Computed values

Calculations on C on O's site next to Mg on Hf's site in HfZrO4 (space group Pc) (polar orthorhombic phase, Hf and Zr in alternate (001) planes, charge +2, at a 3-fold site of O, C1 symmetry) with DFT-r2SCAN yield a mean distance from C to 2 O neighbours (for the defect's C) of 1.309 Å and a net spin moment of 0 μB. With DFT-r2SCAN, we obtain for the C-S pair (CO–SO) in monoclinic hafnium dioxide (space group P2₁/c) (charge state +4, 3-fold coordinated O site, C1 symmetry) a mean distance from C to 2 O neighbours (for the defect's C) of 1.319 Å and a net spin moment of 0 μB. With DFT-r2SCAN, we obtain for the C-Ca pair (CO–CaAl) in alpha-aluminium oxide (C1-symmetric defect with net charge +1) a mean distance from C to 2 O neighbours (for the defect's C, 80-site cell, one k-point) of 1.533 Å and a net spin moment of 0 μB. With PBEsol at r2SCAN's lattice, we obtain for the C-Li pair (C_Si–Liᵢ) in α-quartz silicon(IV) oxide (C2-symmetric defect with net charge +1) a mean distance from C to 2 O neighbours (for the defect's C) of 1.368 Å.